First-principles data

Zn$_2$SiO$_4$ (I$\bar{4}$2m, no. 121), uniaxial strain ε = -0.5% along [001] | PBEsol | theoretical direct gap E$_g$,dir 3.175 eV; vs experimental value: unstrained Zn2SiO4 (willemite, R-3): band gap = 5.4 eV